DFT results

Calculations on ZrSnGeSiO8 (Pm) with MS1 yield a directionally averaged hole effective mass (harmonic mean) of 1.591 m0.
Calculations on the (100) surface of Zr2WGe2 (P4/mbm) (10.2 Å film) with BLYP (remark: doubtful: it includes the strain energy of another functional's geometry) yield a specific surface energy of 1.48 J/m2.
Calculations on neutral antisite tellurium on the selenium sublattice (site 1 of 2) in Zn3Se2Te (P3m1) (24-atom cell, from the pure elements) with MACE-MPA-0 (machine-learned potential) yield a ΔE_f of 0.52 eV.
With r²SCAN, we obtain for PdFePt5 (Cm) a net spin moment of 0.75 μB/atom.
With SevenNet-0 (machine-learned potential), we obtain for a sulfur-for-oxygen substitution (4-fold site) in Zr3SiO8 (I-42m) (1 in 32) a ΔE_sub of 4.17 eV.
With PBEsol, we obtain for a (110)-oriented film of Ca5Zn4Ge (about 10 Å thick (on the ordered crystal's own axes), with Li for the outermost Ca) a calculated E_g of 0.00 eV.
Calculations on a (001) slab of LaAl3O6 (C2/c) (10.9 Å film) with r²SCAN+D3(BJ)-ATM yield a conduction band minimum below the vacuum level of 1.93 eV.
Calculations on a neutral nickel-site vacancy (site 2 of 2) in Ni6InSb (P-6m2) (24-atom cell) with HSEsol yield a DOS within ~0.4 eV of E_F of 0.469 states/eV per atom.
With optPBE-vdW, we obtain for an iron-for-molybdenum substitution (next to 4 Mo and 4 W) in WMo3 (Fm-3m) (4.17% Fe) (remark: doubtful: the moment doesn't fit the electron count, so bands are partly filled on this k-mesh) a total magnetic moment per cell of 2.982 μB and a largest local magnetic moment (spin contribution) of 2.291 μB.
With LDA, we obtain for a neutral antimony-site vacancy (site 3 of 4) in SnGeSb4Te8 (Pm) (28-atom cell, from the pure elements) (remark: doubtful: it includes the strain energy of another functional's geometry) a ΔE_f of 1.41 eV.
With PBEsol+SOC, we obtain for NpS2 (P4/nmm) a DOS within ~0.2 eV of E_F of 1.741 states/eV per atom, a largest local magnetic moment (spin contribution) of 3.084 μB and a largest orbital moment magnitude on any atom of 2.671 μB.
With TPSS, we obtain for Zr3Ti5Si8 (Pm) a DOS within ~0.4 eV of E_F of 0.377 states/eV per atom.
Calculations on a lead-for-gold substitution in Nb3Au2 (I4/mmm) (1 in 10) with r²SCAN yield a ΔE_sub of 1.11 eV.
Calculations on Rh2Cu3Ni3Pd4 (I4/mmm) with PBEsol (remark: doubtful) yield a DOS within ~0.4 eV of E_F of 1.219 states/eV per atom, a degree of spin polarisation around E_F of -20.04 % and an energy of mixing ΔE_mix (reference states: RhNi3Pd2 and RhCu3Pd2, both in space group P4/mmm) of -1.172 meV atom⁻¹.
Calculations on a (11-20) slab of BaLaAl2Ge2 (P-3m1) (6.4 Å film) with r²SCAN yield a specific surface energy of 0.91 J/m2.
With r²SCAN, we obtain for the (10-10) surface of Mg3Y3AuCu2 (P-62m) (12.8 Å film) an avg. NN distance r_NN of 2.801 angstrom, a z_max − z_min of the slab's atomic positions of 11.44 angstrom and a shortest interatomic distance of 2.680 angstrom.
With HSE06, we obtain for an ultrathin sheet of CoI3 (C2/m) (1 layer) an ionisation energy of 6.05 eV.
With r²SCAN, we obtain for a neutral tantalum-site vacancy (site 2 of 5) in Ta11Nb (C2/m) (36-atom cell) an average nearest-neighbor outward relaxation at the defect site of -0.164 angstrom and a maximum host-atom displacement Δr_max of 0.183 angstrom.
With r²SCAN+SOC, we obtain for a (110) slab of Au4Si (I-42m) (15.9 Å film) a WF of 4.51 eV.
With r²SCAN+SOC, we obtain for a (101) slab of TiNb2Ga4 (I4/mmm) (12.6 Å film) a DOS within ~0.2 eV of E_F of 0.492 states/eV per atom.
Calculations on the (110) surface of Ta5W3 (P4/mmm) (4.6 Å film) with optB88-vdW (remark: doubtful: it includes the strain energy of another functional's geometry) yield a specific surface energy of 2.99 J/m2.
With PBEsol, we obtain for Zr2Mo2SiGe (P21/m) a calculated E_g of 0.00 eV.
Calculations on Co2ZrSi2 (I4/mmm) with PET-OMat-S (machine-learned potential) yield a compression modulus of 174 GPa.
Calculations on Ta2Al (I4_1/amd) with BEEF-vdW (remark: doubtful: the average over energy may be far from the value at the Fermi level itself, and can even change the other way) yield a DOS within ~0.4 eV of E_F of 0.519 states/eV per atom.